ZrNiCu [I4mm] | DFT-PBEsol | Debye temperature derived from elastic moduli 353.1 K
Mg2LaTaO6 [C2/m] | DFT-PBEsol | Debye temperature derived from elastic moduli 383.8 K
SnSi₇C₂Ge₆ [Imm2] | MACE-MPA-0 (machine-learned potential) | Debye temperature derived from elastic moduli 319.1 K
CdMg₅S₅Se [P3m1] | DFT-PBEsol | Debye temperature derived from elastic moduli 291.5 K
CaZrBi₂ [R3̄m] | HSE12s | Debye temperature derived from elastic moduli 211.4 K
TiTaCSi [Pmm2] | DFT-PBEsol | Debye temperature derived from elastic moduli 426.1 K
CdB₂PbO₆ [R3̄] | hybrid DFT (HSE06) | Debye temperature derived from elastic moduli 426.8 K
Y2BiTe [R-3m] | DFT-PBEsol | Debye temperature derived from elastic moduli 229.8 K
MgN6 [Fddd] | DFT-PBEsol | Debye temperature derived from elastic moduli 244.4 K
VMo3 [Fm-3m] | DFT-PBEsol | Debye temperature derived from elastic moduli 468.0 K
Na₂HOCl [P2₁/m] | SevenNet-0 (machine-learned potential) | Debye temperature derived from elastic moduli 256.7 K
Mg₄NiRh [Cmmm] | DFT-PBEsol | Debye temperature derived from elastic moduli 355.9 K
WTaAl₆ [C2/m] | DFT-PBEsol | Debye temperature derived from elastic moduli 483.8 K
CaAuCu [Imm2] | hybrid DFT (HSE06) | Debye temperature derived from elastic moduli 212.4 K
cotunnite-type PbBr₂ [Pnma], under 4 GPa | DFT (r2SCAN) | Debye temperature derived from elastic moduli 155.1 K
V₅Ir [Cmmm] | DFT-PBEsol | Debye temperature derived from elastic moduli 465.4 K